Formula  Symmetry  Method  Result  measured
Mn$_4$Al$_5$Cr$_3$O$_{16}$  P2/m, monoclinic  r2SCAN+U  mass per unit volume 4.46 g/cm3; ΔE vs. competing phases 0 meV/atom  -
NaCu$_2$O$_2$  Pnma, orthorhombic  r2SCAN+rVV10  mass per unit volume 5.22 g/cm3; ΔE vs. competing phases -42 meV/atom; cohesive energy of the solid 4.04 eV atom⁻¹  -
CoCl  P6$_3$/mmc, hexagonal  r2SCAN+rVV10  mass per unit volume 5.04 g/cm3; ΔE vs. competing phases 417 meV/atom; cohesive energy of the solid 3.54 eV atom⁻¹  -
TlCl$_3$  C2/m, monoclinic  r2SCAN  mass per unit volume 4.34 g/cm3; ΔE vs. competing phases -91 meV/atom; cohesive energy of the solid 2.37 eV atom⁻¹  density 4.7 g/cm³ (monoclinic), cohesive energy 2.23 eV per atom (heats of formation)